First-principles data

- AgGeSb in P2_13: PET-OMAD-S (machine-learned potential) (remark: without LO-TO splitting) highest optical phonon frequency at Γ 187 1/cm
- CrMn2Pd in Fm-3m: LDA (remark: doubtful; without LO-TO splitting) highest optical phonon frequency at Γ 230 1/cm
- EuCu2Sn2 in C2/m: MACE-MPA-0 (machine-learned potential) (remark: without LO-TO splitting) highest optical phonon frequency at Γ 188 1/cm
- La3GaO in Pm-3m: PBEsol (remark: without LO-TO splitting) highest optical phonon frequency at Γ 384 1/cm
- Mo2Ru3Ni in P3m1: PBEsol (remark: without LO-TO splitting) highest optical phonon frequency at Γ 257 1/cm
- Ca2TaNO3 in Cmcm: SevenNet-0 (machine-learned potential) (remark: without LO-TO splitting) highest optical phonon frequency at Γ 869 1/cm
- Ca3Sb2S4Te2 in R-3m, +0.75% (0001) biaxial strain: MACE-MPA-0+D3(BJ) (machine-learned potential) (remark: without LO-TO splitting) highest optical phonon frequency at Γ 295 1/cm
- Zn6SeSTe4 in I222, (010) biaxial strain, ε∥ = -2.4%, ε⊥ = 0: r2SCAN (remark: without LO-TO splitting) highest optical phonon frequency at Γ 289 1/cm